crystal  symmetry  functional  CIELAB lightness  a* (CIELAB colour)  CIELAB b*  CIE 1976 a,b chroma
DyPt8P2  C2/m  r2SCAN  80  0.00  3  3
Sr3Zn2Ga2  C2/m  r2SCAN  77  -1  8  8
La2Fe3Co  R-3m  r2SCAN  80  1  3  3
Ca3GeN  Pm-3m  r2SCAN  46  -5  -17  18
Ti6TaAl5  Cmmm  r2SCAN  81  0.00  5  5
MoNiIr  P21/m  r2SCAN  83  2  -1  3
Ca2Ge2Sb  P4/mbm  r2SCAN+rVV10  80  -6  6  8
Ti3Rh4Zn  P4/mmm  r2SCAN  74  1  -4  4
BaCo2B2  I4/mmm  r2SCAN  68  2  2  2
HfZrMoPd  F-43m  r2SCAN  81  -1  7  7
SrAu4Sn  C2/m  r2SCAN  85  -2  11  11
Y4GaSe2S  P2/m  r2SCAN  65  4  5  7
Sc3InS  Pm-3m  r2SCAN  80  -4  7  8
Sc3MgIr2  P4/mmm  r2SCAN  75  2  6  6
Zr4PS5  C2/m  r2SCAN  66  -3  9  10
Mg2Pd3Au3  Pmmm  r2SCAN  83  0.00  3  3